compound  space group  case  method  remark  result
Sn4PtIrCaSr  Amm2, No. 38  -  BEEF-vdW  -  density of states N(E) averaged over approximately EF ± 0.4 eV 0.419 states/eV per atom
CuNiCo2  R3m, No. 160  (11-20) slab, t_film = 6.2 Å  HSE  -  density of states N(E) averaged over approximately EF ± 0.2 eV 0.202 states/eV per atom; spin polarization around the Fermi energy 22.68 %; largest local spin magnetic moment μ_spin 2.255 μB
Zr2Nb2Pd  I4/mmm  -  GGA-PBEsol  -  bulk modulus 152 GPa
Ga3Rh2Sr2  C2/m, No. 12  Ni_{Rh}, 1-in-8 replacement  HSEsol  doubtful: the cells may differ in a second way, such as a distortion that only some of them made, so their differences needn't come from the stated change  density of states N(E) averaged over approximately EF ± 0.4 eV 0.321 states/eV per atom
ζ-niobia  -  Al_{Nb}, 1-in-8 replacement  GGA-PBEsol  -  substitution energy 4.6 eV
Nb6ON5  I4/mmm, No. 139  -  r²SCAN  doubtful: the cell and its end members may not have kept one structure  alloy formation enthalpy from the Pm-3m parent compounds NbO and NbN -64.80 meV/atom
VNbIn2O8  I-4, No. 82  -  HSE  doubtful  CBM effective mass 1.44 mₑ
Zn2Au2PdNi3  Fmmm, No. 69  -  WC  -  magnetic moment per atom 0.1 μB per atom
ZnRh5  P4/mmm, No. 123  (101) slab, t_film = 7.8 Å  EV93  -  density of states N(E) averaged over approximately EF ± 0.2 eV 1.446 states/eV per atom
Fe8Si  I4/mmm, No. 139  (100) slab, t_film = 10.9 Å  r²SCAN  -  magnetic moment per atom 2.3 μB per atom
half-Heusler NiZrGe  F-43m, No. 216  P_{Ge}, 1-in-8 replacement  r²SCAN+SOC  -  computed widest DOS gap near the Fermi level EF 0.842 eV; computed energy separation between the highest filled and lowest empty states 0.000 eV
PtRh2Ir  R-3m, No. 166  (11-20) slab, t_film = 8.1 Å  MS0  doubtful: it includes the strain energy of another functional's geometry  surface energy σ 2.8 J/m2